Ce1 Co2 Ge2 (I4/mmm), (100) face, 8.0 Å film / PBEsol+SOC / surface energy 1.68 J m-2
Ga4 Mn5 V1 (P4/mmm), (101) face, 11.1 Å film / r2SCAN (remark: doubtful: it includes the strain energy of another functional's geometry) / surface energy 1.47 J m-2
Ba2 Pb1 (Pnma), (001) face, 5.3 Å film / SG4 (remark: doubtful: it includes the strain energy of another functional's geometry) / surface energy 0.49 J m-2
MgZrPdCu (F-43m), (110) surface, 13.6 Å film / optB88-vdW (remark: doubtful: it includes the strain energy of another functional's geometry) / surface energy 1.48 J m-2
Ba2 Ga3 Si1 (P-6m2), (11-20) face, 6.5 Å film / PBEsol / surface energy 0.84 J m-2
matlockite-type BaFI, (100) face, 6.9 Å film / PBEsol / surface energy 0.39 J m-2
YbRu2Ge2 (I4/mmm), (100) surface, 8.4 Å film / r2SCAN+SOC (remark: doubtful: it includes the strain energy of another functional's geometry) / surface energy 1.93 J m-2
FeB4 (Pnnm), (010) surface, 7.9 Å film / PBEsol / surface energy 3.94 J m-2
Cs2 Sn1 Te4 Zn2 (C2/m), (010) face, 9.0 Å film / vdW-DF3-opt1 (remark: doubtful: it includes the strain energy of another functional's geometry) / surface energy 0.34 J m-2
Ca1 Ir1 Sr2 (Pnma), (010) face, 9.7 Å film / PBEsol / surface energy 0.45 J m-2
Al3 Co1 Rh2 (P4/mmm), (101) face, 11.1 Å film / LDA (VWN) (remark: doubtful: it includes the strain energy of another functional's geometry) / surface energy 2.83 J m-2
Hg2 Te3 Zn1 (I-4m2), (100) face, 4.5 Å film / PBEsol / surface energy 0.18 J m-2
Heusler ThAu2In, (110) face, 12.5 Å film / r2SCAN+SOC (remark: doubtful: it includes the strain energy of another functional's geometry) / surface energy 1.07 J m-2
Co2 Fe3 Mn1 (Cmmm), (010) face, 6.0 Å film / MEAM (force field) / surface energy 2.24 J m-2
C4 Mo2 Nb1 Ti1 (C2/m), (010) face, 7.7 Å film / r2SCAN+SOC (remark: doubtful: it includes the strain energy of another functional's geometry) / surface energy 3.11 J m-2
Hg1 S1 Sn1 (P3m1), (11-20) face, 5.9 Å film / HSE06 (remark: doubtful: it includes the strain energy of another functional's geometry) / surface energy 0.05 J m-2
Fe5 Si1 (Cmmm), (010) face, 17.7 Å film / r2SCAN (remark: doubtful) / surface energy 2.76 J m-2
Ni1 Pd1 Sn2 (P-3m1), (10-10) face, 10.4 Å film / PBEsol / surface energy 1.17 J m-2
Bi1 K1 S2 (P-3m1), (10-10) face, 3.5 Å film / r2SCAN / surface energy 0.55 J m-2
Nb2WMo6 (C2/m), (100) surface, 12.1 Å film / PBEsol / surface energy 3.35 J m-2
Ag2 Mg1 S4 Si1 (I-42m), (100) face, 13.7 Å film / HSE06 / surface energy 0.71 J m-2
Ca4 In5 Y1 (P4/mmm), (110) face, 8.0 Å film / SevenNet-l3i5 (machine-learned potential) / surface energy 0.48 J m-2
Cu1 O2 Rb1 (Cmcm), (100) face, 12.1 Å film / HSE06 / surface energy 0.23 J m-2
α-Ta, (001) face, 11.5 Å film / EAM (force field) / surface energy 2.28 J m-2 [measured: Ta (bcc, Im-3m): mean surface energy = 2.8 J/m²]